DFT results

SnB (R3m); PBEsol; volume 16.1 A^3/atom
Al4Ga3InSb8 (R3m); HISS; effective mass of electrons 0.10 m_e
MgK2H3F (Immm), +2% biaxial strain in the (001) plane, other dimensions held; r2SCAN+D3(BJ); elastic strain energy 3.086 meV atom⁻¹; average in-plane normal stress (+ tensile, − compressive) 1.552 GPa
γ-H4NBr (P4/nmm), +1.5% uniaxial strain along [100]; HSE06+D3 (remark: without LO-TO splitting); ω_max(Γ) 3297 cm-1 [expt.: unstrained H4NBr (phase II, disordered cubic (CsCl type), P-43m): highest zone-centre phonon 3135 cm⁻¹ (single crystal, 300 K, F2 N-H stretch (nu3), highest Raman-active fundamental, Raman scattering)]
ordered Ta0.5Nb0.5N (Cmc21); HSE06; calculated VBM–CBM gap 0.00 eV
Ge2TeS2Se (Cm); LDA; volume 27.2 A^3/atom
TaVC2 (Pmmn); AM05; density of states N(E) averaged over approximately EF ± 0.2 eV 0.458 states/eV per atom
SrAl2S4 (I422); r2SCAN; harmonic mean of the directional hole effective masses 1.383 m_e
SnPb7S8 (Fm-3m); PBEsol; Voigt–Reuss–Hill shear modulus 32.48 GPa; Hill Young's modulus EH 82.53 GPa; C11 148.8 GPa; C12 15.53 GPa; C44 19.17 GPa; Hill-averaged Poisson ratio 0.271
ZnPt5 (C2/m); r2SCAN; crystal density 19.23 g/cm^3; average distance from each atom to its closest neighbor 2.716 Å; lattice parameter a 9.229 Å; b lattice parameter 2.758 Å; c lattice constant 7.805 Å; conventional-cell β 115.2 °
GaIBr (C2/m); HSE06+D3(BJ); harmonic mean of the directional hole effective masses 0.754 m_e; Voigt–Reuss–Hill shear modulus 7.08 GPa; Hill Young's modulus EH 17.85 GPa; highest Γ-point phonon frequency of the simulation cell 305.3 cm-1; Hill-averaged Poisson ratio 0.260
Al3GaBAs5 (R3m), +1.5% biaxial strain in the (0001) plane; HSE06; calculated minimum vertical band gap 0.849 eV; elastic strain energy 5.030 meV atom⁻¹; average in-plane normal stress (+ tensile, − compressive) 2.489 GPa
Ni3Ta8C (P422), on the lattice of Ta8Si3C; r2SCAN+rVV10; density of states N(E) averaged over approximately EF ± 0.4 eV 0.776 states/eV per atom
Zn4HgSSe4 (I-4m2); PBEsol; C13 54.13 GPa; C33 86.82 GPa; C44 34.98 GPa; Hill-averaged Poisson ratio 0.324; polycrystalline longitudinal sound velocity 4.091 km/s; polycrystalline transverse sound velocity 2.087 km/s
MgFe2O3 (Immm); TM; density of states N(E) averaged over approximately EF ± 0.4 eV 0.427 states/eV per atom; spin polarization around the Fermi energy -93.80 %; maximum local spin moment 3.599 Bohr magnetons
AgScO2 (P63/mmc), at 4 GPa; r2SCAN (remark: without LO-TO splitting); ω_max(Γ) 696 cm-1